The (112̄0) surface plane of Sc₂GaAlN₄ (scandium gallium aluminum nitride) (P3m1) (5.0 Å thick film) was studied in DFT-PBE, where its electron affinity equals 2.37 eV.
Within PBE+D3(BJ), VMoS₂Se₂ (P6̄m2) is found to have a N(E) within ~0.4 eV of EF of 0.272 states/eV per atom, a spin polarization P close to the Fermi level of -9.96 % and a largest local spin magnetic moment μ_spin of 0.749 μ_B.
The (101̄0) surface plane of MgCo₂ intermetallic (P6₃/mmc) (8.2 Å thick film) was studied in PET-OMat-S (machine-learned potential), where its surface energy γ equals 1.57 J m-2.
Within revPBE, a 2D sheet of Mo₃WTe₈ (molybdenum tungsten telluride) is found to have a N(E) within ~0.4 eV of EF of 0.269 states/eV per atom.
In the lab, GaP (F-43m) shows a smallest direct gap of 2.8 eV. Within DFT (LDA), GaP (gallium phosphide) (R3̄m) is found to have a calculated Eg^dir of 1.065 eV.
The (100) surface plane of HfTiO₄ (hafnium titanium oxide) (I4̄m2) (3.9 Å thick film) was studied in DFT-PBE, where its ionization energy equals 7.22 eV.
A 2D sheet of AsPTe₃ (C2/m) (thickness of 3 layers) was studied in r2SCAN+D3(BJ) (remark: doubtful), where its cleavage energy equals 0.48 J m-2.
Within DFT-PBE, Pt₃Ni₃Ge₂Si (Pm) is found to have a volume of 13.9 A^3/atom.
In₃Al₃Sb₂P₂As₂ (Cm) was studied in MACE-MPA-0+D3(BJ) (machine-learned potential), where its vL (polycrystal) equals 4.679 km s⁻¹, its shear sound speed (polycrystalline) equals 2.383 km s⁻¹ and its ΘD (elastic) equals 267.8 K.
Within DFT-PBE, O_N (site 5 of 5) in YSc₃InN₅ (yttrium scandium indium nitride) (R3m) (1 of 20 replaced) is found to have a calculated largest energy gap near the Fermi level of 0.564 eV and a calculated HOMO-LUMO gap of 0.000 eV.
CoAg (R-3m) was studied in DFT-PBEsol, where its net magnetic moment μ equals 0.88 μB/atom.
Within r2SCAN+D3(BJ)-ATM, the (100) surface plane of Ga₃PAs₂ (Imm2) (6.0 Å thick film) (remark: doubtful: it includes the strain energy of another functional's geometry) is found to have a surface energy γ of 0.93 J m-2.
Within DFT (LDA), the (001) surface plane of ReSTe (F4̄3m) (15.0 Å thick film) (remark: doubtful: it includes the strain energy of another functional's geometry) is found to have a surface energy γ of 0.75 J m-2.
A sheet of VSnSe4 (P2/m) (1 layer) was studied in DFT-r2SCAN, where its N(E) within ~0.2 eV of EF equals 0.363 states/eV per atom and its spin polarization P close to the Fermi level equals 62.40 %.
A 2D sheet of HfSSe (P3m1) (thickness of 4 layers) was studied in DFT-PBE (remark: doubtful), where its electron affinity equals 5.24 eV.
The (100) surface plane of LaNiBP (P4/nmm) (8.1 Å thick film) was studied in DFT-PBEsol, where its vacuum work function equals 3.59 eV.
Within rVV10, a neutral Mg vacancy in β-MgCl2 (P-3m1) (under +1% of biaxial strain in the (0001) plane, 72-atom cell, Mg-rich) is found to have an energy of formation of 7.85 eV.
Within rev-vdW-DF2, Ga_Ge (site 5 of 7) in Ge₇C (P3m1) (14.3% Ga doping) is found to have a N(E) within ~0.4 eV of EF of 0.206 states/eV per atom.
Within DFT-PBEsol, Rb12IClBr10 (C2/m) is found to have a volume of 34.1 A^3/atom.
Within DFT-PBEsol, K₂Li₈TaNbO₁₀ (P1) is found to have a calculated VBM–CBM gap of 4.09 eV.
Within MACE-MPA-0 (machine-learned potential), Fe₃Ni₂₀B₆ (iron nickel boride) (Fm3̄m) is found to have a formation energy from the elements of -0.23 eV per atom.
Within DFT-PBE, SnCSi2O8 (C2) is found to have an a of 6.568 angstrom, a unit cell dimension b of 6.531 angstrom, a unit cell dimension c of 7.128 angstrom, a crystallographic density Dx of 3.420 g/cm3, an average nearest-neighbor distance ⟨dNN⟩ of 1.566 angstrom and an average distance d_avg from C to the 4 nearest atoms of 1.396 angstrom.
Within RPBE, the (112̄0) surface plane of ScVC₂ (scandium vanadium carbide) (R3̄m) (7.7 Å thick film) is found to have a N(E) within ~0.2 eV of EF of 0.408 states/eV per atom.
Zn_Ga in CdInGaSe₄ (cadmium indium gallium selenide) (I4̄) (1 of 5 replaced) was studied in DFT-r2SCAN (remark: doubtful: it includes the strain energy of another functional's geometry), where its substitutional energy equals 1.20 eV.
Within DFT-r2SCAN, the (112̄0) surface plane of O3-KCrS₂ (5.4 Å thick film) is found to have a largest local spin magnetic moment μ_spin of 3.188 μ_B.
The (100) surface plane of PtNiGe (platinum nickel germanide) (Pmmn) (5.6 Å thick film) was studied in DFT-r2SCAN, where its N(E) within ~0.2 eV of EF equals 0.539 states/eV per atom.
When BaS (cubic, Fm-3m) is measured, the ionisation energy is 4.9 eV (298 K, photoelectric threshold). Within WC, the (112̄0) surface plane of BaS (barium sulfide) (P6₃/mmc) (10.9 Å thick film) is found to have an ionization energy of 3.58 eV.
Within DFT-r2SCAN, the (110) surface plane of LaSO (Cmce) (10.7 Å thick film) is found to have an electron affinity of 1.60 eV.
Br_Mo[0] in MoSBr (F4̄3m) (supercell of 24 atoms) was studied in DFT-PBE, where its average outward movement of the atoms coordinating the defect site equals 0.527 angstrom and its largest atomic shift in the host crystal equals 0.589 angstrom.
Within PET-OMAD-S (machine-learned potential), W₃Ta₂MoB₂P₂ (Pm) (remark: doubtful: it relaxed to a cell whose proportions differ from the given one's by over 8%) is found to have a formation energy from the elements of -0.43 eV per atom.
Within PBE+D3(BJ), a 2D sheet of VSnS₂Se₂ (Pm) (1 monolayer) (remark: doubtful) is found to have a largest local spin magnetic moment μ_spin of 0.936 μ_B.
Within DFT (LDA), the (100) surface of Ni4GeSi (Pmn21) (5.6 Å film) (remark: doubtful: it includes the strain energy of another functional's geometry) is found to have a surface energy γ of 2.32 J m-2.